{"compound": "Tl2MnI2Br2", "space_group": "C2/m", "method": "r2SCAN+U+rVV10", "exfoliation energy [meV/Å²]": 19.6, "exfoliation energy [meV/atom]": 96, "layer ionisation energy [eV]": 5.69}
{"compound": "CrH2", "space_group": "I4/mmm", "system": "(100) surface, ending in half a plane of CrH2 over CrH2", "method": "r2SCAN", "tensile surface stress averaged over directions [N/m]": 1.5}
{"compound": "Be2SnGeP4", "space_group": "I-4", "system": "C replacing P", "method": "HSE06", "transition level above valence band (0/-1) [eV]": 0.04, "transition level below conduction band (0/-1) [eV]": 1.59}
{"compound": "BaTi2F10 (barium titanium fluoride)", "space_group": "C2/c", "system": "Ho replacing Ba", "method": "r2SCAN with HSE06 band edges", "remark": "further charges may be stable", "unpaired electrons outside 4f shells (charge +1)": 0.00, "unpaired electrons outside 4f shells (charge 0)": 1}